Calculated properties

Compound & System & Theory & Remark & Result \\
\hline
an N vacancy near the interface of Al2O3 on Al0.25Ga0.75N(0001) & 3.5 Å into the Al0.25Ga0.75N from interface 2, the N face, (000-1), of Al0.25Ga0.75N against Al2O3, at a site bonded to 4 Ga & HSE06 & one site in one model; a metastable level; this method missed its lab check & defect transition level (+2/+1) above E$_{V}$ of Al$_{0.25}$Ga$_{0.75}$N 0.90 eV; energy from the +2/+1 defect transition level up to the Al$_{0.25}$Ga$_{0.75}$N CBM 2.81 eV; +2/+1 trap level above the valence band edge of amorphous Al$_{2}$O$_{3}$ 1.94 eV; trap level (+2/+1) below E$_{C}$ of a-Al$_{2}$O$_{3}$ 3.50 eV; defect transition level (+1/0) above E$_{V}$ of Al$_{0.25}$Ga$_{0.75}$N 3.36 eV; energy from the +1/0 defect transition level up to the Al$_{0.25}$Ga$_{0.75}$N CBM 0.36 eV \\
Se atom taking the place of an N dangling-bond atom backed by two Al and one Ga, near the interface of SiO$_{2}$ deposited on polar-face Al$_{0.25}$Ga$_{0.75}$N & 1.0 Å into the Al0.25Ga0.75N from interface 2, the N face, (000-1), of Al0.25Ga0.75N against SiO2 & TASK & one site in one model; one charge is only metastable; includes a wider rearrangement of the stack; its depth differs with its charge; the same calculation in HSE06 missed its lab check & defect transition level (+2/+1) above E$_{V}$ of Al$_{0.25}$Ga$_{0.75}$N -0.29 eV; defect transition level (+2/0) above E$_{V}$ of Al$_{0.25}$Ga$_{0.75}$N -0.19 eV \\